BEEF-vdW run on LaNi₂In [P6₃/mmc], Ba substituting for La, 1 out of 8 finished: mean density of states in a window of roughly ±0.4 eV centred on E_F = 0.750 states/eV per atom
DFT (r2SCAN) run on Rh₃Al₄ [R-3m] finished: mean density of states in a window of roughly ±0.4 eV centred on E_F = 0.404 states/eV per atom
HSE03 run on Ti₃AlC [Pm-3m] finished: mean density of states in a window of roughly ±0.4 eV centred on E_F = 0.514 states/eV per atom
DFT (r2SCAN) run on CaCuIn [P31m], neutral Cu on the In site, 27-atom supercell finished: mean density of states in a window of roughly ±0.4 eV centred on E_F = 0.522 states/eV per atom
LDA (VWN) run on MnFe₆Co₇ [P2/m] finished: mean density of states in a window of roughly ±0.4 eV centred on E_F = 1.183 states/eV per atom, near-E_F spin polarization = -35.83 %, highest spin moment of any atom = 2.508 μB
DFT (PBEsol) run on VNi5 [C2/m] finished: mean density of states in a window of roughly ±0.4 eV centred on E_F = 1.115 states/eV per atom
MS-PBEl run on Pd5SnTe2 [Fmmm] finished: mean density of states in a window of roughly ±0.4 eV centred on E_F = 0.407 states/eV per atom
DFT (PBEsol) run on Hf₂NiAl₃ [R-3m], neutral Hf vacancy, 24-atom supercell finished: mean density of states in a window of roughly ±0.4 eV centred on E_F = 0.715 states/eV per atom
DFT (r2SCAN) run on Mn₆FePt [P4/mmm], Os substituting for Fe, 1 out of 4 (remark: doubtful) finished: mean density of states in a window of roughly ±0.4 eV centred on E_F = 0.778 states/eV per atom, near-E_F spin polarization = -29.23 %, cell spin magnetic moment = 57.43 μB, highest spin moment of any atom = 3.888 μB
OFR2 run on Mg3Y3PdGa2 [P31m] finished: mean density of states in a window of roughly ±0.4 eV centred on E_F = 0.720 states/eV per atom
DFT (PBEsol) run on ordered BaAg₂Sb₀.₅As₁.₅ [C222], Sn substituting for As (5-fold site), 1 out of 9 finished: mean density of states in a window of roughly ±0.4 eV centred on E_F = 0.344 states/eV per atom
DFT (r2SCAN) run on Zr₂Sc₁₆As₆P₉S₃ [P1], close dopant pair finished: mean density of states in a window of roughly ±0.4 eV centred on E_F = 0.253 states/eV per atom